Calculated properties

FeCoS2 (P-4m2)
functional: HSE
density of states within about 0.2 eV of the Fermi energy: 0.259 states/eV per atom
avg. Fermi velocity vF: 5.938 10⁵ m/s

NbTaS3Te (P3m1, no. 156)
functional: optB88-vdW
density of states within about 0.2 eV of the Fermi energy: 0.986 states/eV per atom

Zr2InAl (P4/mmm, no. 123)
functional: r²SCAN
density of states within about 0.2 eV of the Fermi energy: 0.662 states/eV per atom
avg. Fermi velocity vF: 4.240 10⁵ m/s
Drude ħω_p (rms average over x, y and z): 4.512 eV
Drude ħω_p (ab-plane component): 5.183 eV
c-axis Drude plasma frequency: 2.709 eV
product of resistivity and electron mean free path, averaged over directions: 12.87 10⁻¹⁶ Ω m²

CaLaIr (I4mm, no. 107), on the lattice of CaLaNi
functional: LDA (VWN)
remark: doubtful
density of states within about 0.2 eV of the Fermi energy: 0.674 states/eV per atom
avg. Fermi velocity vF: 2.341 10⁵ m/s

ScNiSi (P-62m, no. 189)
functional: optPBE-vdW
density of states within about 0.2 eV of the Fermi energy: 0.387 states/eV per atom

ZrNbP (I4/mmm, no. 139)
functional: r²SCAN
density of states within about 0.2 eV of the Fermi energy: 0.495 states/eV per atom

Hf2Zr2CN3 (P4/mmm, no. 123)
functional: HSE
density of states within about 0.2 eV of the Fermi energy: 0.224 states/eV per atom

VNi3 (I4/mmm, no. 139), on the lattice of TaNi3
functional: LAK
remark: doubtful: the average over energy may be far from the value at the Fermi level itself, and can even change the other way
density of states within about 0.2 eV of the Fermi energy: 0.810 states/eV per atom

CdIr2Sn2 (P-3m1, no. 164), +2% biaxial strain in the (0001) plane
functional: PBEsol+SOC
density of states within about 0.2 eV of the Fermi energy: 0.524 states/eV per atom

Sc2Ir3Ga (R-3m, no. 166), on the lattice of Y2Ir3Ga
functional: r²SCAN
density of states within about 0.2 eV of the Fermi energy: 0.668 states/eV per atom
Drude ħω_p (rms average over x, y and z): 3.827 eV
Drude ħω_p (ab-plane component): 2.949 eV
c-axis Drude plasma frequency: 5.153 eV
product of resistivity and electron mean free path, averaged over directions: 14.07 10⁻¹⁶ Ω m²
ρλ perpendicular to the c-axis: 20.07 10⁻¹⁶ Ω m²

AuCu (R-3m, no. 166)
functional: r²SCAN
density of states within about 0.2 eV of the Fermi energy: 0.290 states/eV per atom
avg. Fermi velocity vF: 11.69 10⁵ m/s
energy per atom referenced to the I41/amd structure: 62.27 meV per atom

AlB2-type TiB2 (P6/mmm), +2.4% biaxial strain in the (10-10) plane, other dimensions held
functional: HSE
density of states within about 0.2 eV of the Fermi energy: 0.107 states/eV per atom
E_strain: 20.09 meV per atom
average in-plane normal stress (+ tensile, − compressive): 15.16 GPa